Simulation summary

rev-vdW-DF2 gives a 4-layer stack of BN in Ab Ca Ab Ba stacking (sites lettered from the bottom, anions in capitals) (remark: not checked against measurements) a perpendicular separation of neighbouring atomic planes across the gap between layers 1 and 2 from the bottom of 3.270 Å, a perpendicular separation of neighbouring atomic planes across the gap between layers 2 and 3 from the bottom of 3.260 Å and a perpendicular separation of neighbouring atomic planes across the gap between layers 3 and 4 from the bottom of 3.289 Å. transition-state theory on r2SCAN+rVV10 predicts that the reaction Si-CH3 + H2 → Si-H + CH4 of one molecule with one Si-CH3 bond in OSG network (SiCOH) of composition Si$_{22}$C$_{22}$O$_{33}$H$_{66}$ with as many CH3 groups as silicon atoms (one bond chosen as representative, 1.84 Å long, coordination 3 O + 1 C at the attacked Si and 3 H + 1 Si at the leaving C, angles to the bond at that C 111°, 111°, 111°) (remark: not checked against measurements; the glass is a bond-switching model; other bonds change too; no tunnelling or back reaction) has a log₁₀ A (pre-exponential factor A in s⁻¹, with zero-point correction, 25 °C) of 8.7, a log10 of the first-order rate constant in s⁻¹ at 400 °C for a molecule adjacent to the bond of -14.1, a log10 of the reaction rate per bond in s⁻¹ at 400 °C, in equilibrium with the gas at 1 bar of -16.3, a log₁₀ A (pre-exponential factor A in s⁻¹, with zero-point correction, 400 °C) of 8.8, a log10 of the first-order rate constant in s⁻¹ at 900 °C for a molecule adjacent to the bond of -4.5 and a log10 of the reaction rate per bond in s⁻¹ at 900 °C, in equilibrium with the gas at 1 bar of -6.6. r2SCAN+rVV10 predicts that the reaction Si-Si + H2 → Si-H + H-Si of one molecule with one Si-Si bond in hydrogenated amorphous silicon, with 10% H (modelled as H12Si108) (at one 2.33 Å bond picked as typical, with the attacked Si bonded to 4 Si, and the leaving Si to 4 Si at angles of 89°, 111° and 134° to the bond) (remark: a learned potential made the glass; some cells of the glass have a lower form) has a ZPE correction to the energy of the reactant complex (relative to the isolated molecule and pristine glass) of 0.03 eV and a zero-point vibrational energy correction to the reaction energy (isolated molecule and bare glass as reactants) of 0.14 eV. ωB97M-V/SMD//B3LYP-D4 predicts that the NH$_{3}$-assisted reaction of H2O with SiH(SiH$_{3}$)$_{2}$-H (Si cluster model) that breaks the Si–H bond in aqueous solution (with 3 extra explicit water molecules and 1 M etchant, via an associative route) (remark: this method missed its lab check) has a ΔG‡(25 °C, largest rise from reactants or any earlier minimum) of 94.4 kJ mol⁻¹, a log₁₀(k$_{TST}$/s⁻¹) per bond (25 °C, [etchant] = 1 M) of -3.7 and an Eyring log(k$_{2}$/M⁻¹ s⁻¹) per bond at 25 °C and infinite dilution of -3.7. PBE0-D3(BJ) predicts that the gas-phase reaction Pt(CH3)3Cp → Pt(CH3)2 + cyclo[CH(CH3)CHCHCHCH] has a magnitude of the imaginary frequency at the transition state of 515 cm⁻¹, a shortest Pt-C distance in the transition state (breaking bond) of 2.349 Å, a longest Pt-C distance in the transition state (breaking bond) of 2.432 Å and a C–C distance at the transition state (forming bond) of 2.07 Å. r2SCAN+rVV10 gives the reaction Si-CH3 + NH3 → Si-NH2 + CH4 of one molecule with one Si-CH3 bond in hydrogenated amorphous silicon carbide (SiC:H) with 42% H (modelled as Si40C44H60) (mean over 3 typical bonds) (remark: barely checked against measurements; the glass is a bond-switching model; probably about 0.2 eV too low, to judge by coupled cluster on molecules) a transition-state energy relative to the gas-phase molecule and pristine glass of 2.59 eV and a barrier height from the molecule's lowest-energy configuration adjacent to the bond of 2.58 eV. r2SCAN+rVV10 predicts that (cyclopentadienyl)tris(dimethylamido)hafnium adsorbed on a full inhibitor layer of benzaldehyde (bound by benzaldehyde → C7H5O* + ½ H2; 2.0 per nm²) on bare W(110) surface (1.48 nm² supercell) (remark: not checked against measurements) has a molecular E$_{ads}$, negative for exothermic adsorption of -1.00 eV. r2SCAN predicts that an O atom (bonded to 2 In and 2 Zn; 2.72 Å from the defect) at an O vacancy (charge 0; the missing O was bonded to 2 In and 2 Zn; nearest metals In at 1.5 Å, Zn at 1.9 Å, In at 2.6 Å, Zn at 3.0 Å and Zn at 3.0 Å) in amorphous indium zinc oxide with an atomic In:Zn ratio of 1:2 (remark: not checked against measurements; a learned potential made the glass; with the core hole its sign may differ) has an initial-state contribution to the O 1s binding energy shift from the average over O atoms in the defect-free film of 0.75 eV and an initial-state ΔBE(O 1s) vs. the same atom without the defect of -0.01 eV.